r2SCAN run on Ti5CN4 [I4/m] finished: formation energy = -1.77 eV/atom